Calculated properties

crystal & symmetry & system & method & remark & result \\
\hline
Cl diffusion along the coincidence interface of W(001) with TiN(001) & - & matched at 8:9 surface cells, rotated by 45°, TiN strained by -0.2% and -0.2% & PBEsol & the same calculation in r2SCAN missed its lab check; an idealized interface; may depend on the cell's width & barrier to chlorine migration by an interstitial or interstitialcy mechanism along [$\bar{1}$00] 2.72 eV \\
wet-etch step in which aqueous OH⁻ breaks the Sn-O bond of the SnO$_{2}$ cluster model Sn(OH)F$_{2}$-OSn(OH)$_{3}$ & - & 3 further explicit waters, etchant at 1 mol/L, hydrolysis & LC-ωPBE-D3(BJ)/SMD//B3LYP-D4 & this method missed its lab check; includes the metal's uptake of water; the metal may hold too few waters; forms with a further bridge, which can be much lower, were left out & reactant-complex free energy at 25 °C, referenced to the free reactants -207.9 kJ/mol; ΔG‡ (Sn–O cleavage, 25 °C, vs. separated reactants) -151.9 kJ/mol; Gibbs free energy of the product complex relative to the separated reactants at 25 °C -165.7 kJ/mol \\
Cu(hfac)(cod)* → Cu(cyclo[CH$_{2}$CH$_{2}$CHCHCH$_{2}$CHCHCH])(hfac)* + H* on the Al-terminated θ-CuAl$_{2}$(001) surface with 3.8 C$_{2}$H$_{5}$ nm⁻² preadsorbed & - & 1.83 nm² cell, cod: 1,5-cyclooctadiene, hfac: hexafluoroacetylacetonate & harmonic transition-state theory on rev-vdW-DF2 & this method missed its lab check on clean surfaces' barriers; the layer rearranges into a higher form than its reference, and a lower one may exist; an adsorbed state may be short-lived; it may split as it lands; the surface itself rearranges; may be too fast, as any rise to the separated fragments isn't counted & log10 of the forward rate constant in s⁻¹ at 200 °C 0.0; log10 of the forward rate constant in s⁻¹ at 300 °C 2.4; log10 of the forward rate constant in s⁻¹ at 400 °C 4.0 \\
Ni in place of Ti at the coincidence-lattice heterointerface of C54 TiSi$_{2}$(001) and a graphene bilayer & - & one solute atom per 0.59 nm², matched at 1:4 surface cells, rotated by 0.1°, graphene strained by -2.8% and -3.4%, with a the shortest axis and c the longest & r2SCAN+rVV10 & the same calculation in r2SCAN missed its lab check; an idealized interface, with no sites tried inside the graphene; the fracture surfaces are metastable & Rice-Wang strengthening energy per solute atom (positive = strengthening, negative = embrittling), solute remaining on the TiSi$_{2}$ surface -0.69 eV; change in Griffith work of interfacial separation due to the solute, per unit area, solute on the TiSi$_{2}$ free surface after cleavage -0.19 J/m^2 \\
MoN & Pnma & dissolved Sn, rich limits set by the pure elements or spontaneous vacancies, ignoring other compounds & r2SCAN & not checked against measurements; the perfect host can distort, which makes this less sure; this route is in doubt & activation energy for interstitial diffusion at equilibrium under Mo-rich conditions, referenced to the most stable site 10.17 eV; activation energy for interstitial diffusion at equilibrium under N-rich conditions, referenced to the most stable site 11.20 eV \\
ferroelectric Pca2_1 Hf$_{0.5}$Zr$_{0.5}$O$_{2}$(001) film sandwiched between Mo(110) electrodes under short-circuit conditions & - & 8 cation planes thick, ordered alloy, bcc Mo strained to fit the film, abrupt single-domain model, polarization counted from cubic fluorite, with Ru in place of the metal of the electrode's first plane at its top interface, polarized away from the top interface & RPBE on r2SCAN+rVV10 geometries & not checked against measurements & electric field in the film perpendicular to the interfaces (positive in the polarisation direction) -2.0 MV/cm \\
monoclinic HfO2 & P21/c & In on Hf's site next to S on O's site, in its lowest form at each charge & HSE06 & not checked against measurements & lowest principal value of the elastic dipole tensor for q = +3, E$_{F}$ = E$_{VBM}$ (positive = expansive) 11.0 eV; middle eigenvalue of the elastic dipole tensor, charge state +3, E$_{F}$ at the valence band maximum (positive for lattice expansion) 21.4 eV; largest principal elastic dipole component, q = +3, Fermi level referenced to and set at the VBM (positive sign for lattice dilation) 31.1 eV \\
bare Cu(110) & - & C atom (in CO; bonded to O, and to Cu of the surface) of the adsorbed product of the step CoCp(CO)2 → Co(C5H5)(CO)* + CO*, coverage 0.93 per nm² & r2SCAN+rVV10 & the product may have lower forms & bond distance R(C–O) 1.14 Å; C–Cu bond length to the surface 1.82 Å; height h above the top non-H atom of the adsorbate-free slab 1.9 Å \\